compound & system & method & bond length from Ta to the ligand's phenolic O [Å] & bond length from Ta to the ligand's ring N [Å] & bond length from Ta to oxo [Å] & shortest bond length from Ta to hydroxide [Å] & longest bond length from Ta to hydroxide [Å] \\
\hline
[TaO(C9H6NO)(OH)3]⁻(aq) & distorted octahedral, singlet, ligand bound by 1 phenolic O and 1 ring N; ligand, in any protonation state: 8-hydroxyquinolinate & B3LYP-D4/C-PCM with no outer waters & 2.086 & 2.459 & 1.792 & 1.999 & 2.012 \\